Computed values

We ran Ziman's formula (on r2SCAN's electron-phonon coupling, with PBEsol's spin-orbit correction) on tetragonal Sr7Bi3O2 (I4/mmm, No. 139) and found that its rise of the phonon-limited resistivity with temperature at 300 K is 0.348 % per K.
When orthorhombic Sc4TaN5 (Immm, No. 71) is calculated with Ziman's formula (on r2SCAN's electron-phonon coupling, with PBEsol's spin-orbit correction), the rise of the phonon-limited resistivity with temperature at 300 K is 0.392 % per K.
We ran Ziman's formula (on r2SCAN's electron-phonon coupling, with PBEsol's spin-orbit correction) on hexagonal Ta5N6 (P6_3/mcm, No. 193) and found that its rise of the phonon-limited resistivity with temperature at 300 K is 0.402 % per K.